Crystal & Symmetry & Case & lab value & Theory & Remark & Result \\
\hline
Pt$_{3}$TiS$_{3}$Se$_{5}$ & P3m1 & - & - & HSE06+D3(BJ) & - & electronic density of states near the Fermi level (within about 0.4 eV) 0.118 states/eV per atom \\
SnZrSSe$_{3}$ & - & two-dimensional crystal, in-plane uniaxial ε = +1%, ⊥ shortest lattice translation & - & r2SCAN meta-GGA & doubtful & min. Sn–1NN distance 2.600 Å \\
rocksaline WMgN$_{2}$ & - & +2% (0001) biaxial strain, out-of-plane dimension fixed & - & MN12-SX & - & computed minimum direct energy gap 2.457 eV \\
Co2Pt2Ni3 & R-3m & - & - & DFT (PBEsol) & - & unit cell dimension a 2.602 Å; c lattice constant 43.26 Å; mass per unit volume 13.44 g/cm3; average nearest-neighbour interatomic distance 2.486 Å; min. Pt–1NN distance 2.602 Å; largest Pt–ligand distance in the first coordination shell 2.639 Å \\
CoPt & Pnma & - & CoPt (phase not stated): band gap = 0 eV (metallic, no gap) & r²SCAN+SOC & - & computed band-gap energy 0.00 eV \\
AlCrRh$_{4}$Ga$_{2}$ intermetallic & P4/mmm & - & - & DFT (PBEsol) & - & electronic density of states near the Fermi level (within about 0.4 eV) 0.554 states/eV per atom; largest atomic spin magnetic moment 2.724 μB \\
tungsten manganese arsenide WMnAs & P4/nmm & - & - & PET-OMat-S (machine-learned potential) & not the ground state & elastic constant C$_{44}$ 19.98 GPa; ν (Hill average) 0.415 \\
hafnium tungsten boride HfWB$_{2}$ & Amm2 & - & - & DFT-LDA & - & electronic density of states near the Fermi level (within about 0.2 eV) 0.178 states/eV per atom \\
FeCo$_{2}$Pt$_{4}$Ni intermetallic & P2/m & - & - & N12 & doubtful: it includes the strain energy of another functional's geometry & E$_{form}$ -0.11 eV atom⁻¹ \\
mercury aluminum telluride HgAl$_{2}$Te$_{4}$ & P$\bar{4}$2m & - & - & DFT-LDA & - & atomic volume 30.6 Å^3/atom \\
Lu$_{2}$PN$_{2}$ & I4/mmm & - & - & BEEF-vdW & - & electronic density of states near the Fermi level (within about 0.2 eV) 0.415 states/eV per atom \\
HfCo6Ge6 & P6/mmm & -0.8% biaxial strain in the (10-10) plane & - & PET-MAD-S 1.6 (machine-learned potential) & - & energy relative to the unstrained structure 2.044 meV per atom; average in-plane stress (σ$_{xx}$ + σ$_{yy}$)/2 (tensile > 0) -3.260 GPa \\
lithium scandium rhodium antimonide LiScRhSb & F$\bar{4}$3m & - & - & BLYP & - & E$_{form}$ -0.82 eV atom⁻¹ \\
zirconium molybdenum tungsten oxide ZrMoWO$_{8}$ & Cm & ε_[010] = +1.5%, uniaxial & - & DFT (PBEsol) & - & largest O–ligand distance in the first coordination shell 1.823 Å; mean transverse strain ε$_{trans}$ -0.949 % \\
MgBaAsH & P4/nmm & - & - & HSE06 hybrid DFT & - & computed minimum direct energy gap 2.136 eV; G$_{VRH}$ 26.68 GPa; Young's modulus (Voigt–Reuss–Hill average) 65.12 GPa; elastic constant C$_{11}$ 95.26 GPa; elastic constant C$_{12}$ 12.36 GPa; elastic constant C$_{13}$ 25.50 GPa \\
KSc2Cl6 & P-31m & - & - & DFT-LDA & doubtful: it includes the strain energy of another functional's geometry & E$_{form}$ -2.33 eV atom⁻¹ \\